compound; method; V_th [V]; log₁₀(J_gate) [A/cm²]; channel sheet charge density [10¹²/cm²]; EWF [eV]
TiN/2.75 nm HfO2/0.4 nm SiO2 gate stack (cap plane: 2 Al, O-plane vacancies: 3, contact-plane vacancies: 4); r²SCAN; 0.510; -7.72; 2.94; 4.71